zinc-blende GaAs (F-43m), Se on As's site next to a vacancy of Ga, charge -1, spin 1/2, about Cs symmetry, nucleus: Ga with 4 As at 2.43 to 2.47 Å, 2.43 Å from the atom with the most spin, mean of 2 alike by PBEsol on HSE06 geometries (remark: probably depends on the cell's size) => spin density integrated over the atom's Voronoi cell 0.009 electrons
clean a-Al₂O₃ surface, etch step *OH + *OH → *O + H2O(g) (H2O forming from OH and a neighbouring OH; once the site has reacted with 2 HF), at a site with one O that starts bonded to H at 0.97, Al at 1.86 and Al at 1.87 Å, whose 0.97 Å bond breaks, 1.11 nm² cell by RPBE//r2SCAN+rVV10 (remark: not checked against measurements; one patch of a glass that a learned potential made; the initial surface may have a lower form) => energy change on reaction to the separated products 1.71 eV, ΔE (adsorbed products, before desorption) 1.23 eV
amorphous Ga-Zn-O with Ga:Zn = 1:1, O atom (bonded to 2 Ga and 1 Zn at 1.85 to 2.03 Å), melt-quench model no. 4, without defects by DFT-r2SCAN (remark: such values missed their lab check; a learned potential made the glass) => C_Q(¹⁷O) 3.30 MHz, quadrupole asymmetry parameter η 0.40
excess boron atom in a-W₂N, in one cell, at the highest saddle of the easiest endless path, with nearby atoms W 1.99, W 2.09, W 2.16, W 2.21 Å away by DFT-r2SCAN (remark: a learned potential made the glass; no mode is imaginary here, as the unstable one also moves the host) => boron vibrational wavenumber in the fixed host (lowest of three modes) 76 cm^-1, B vibrational frequency (host atoms fixed, middle of three modes) 678 cm^-1, B vibrational frequency (frozen host, highest of three modes) 886 cm^-1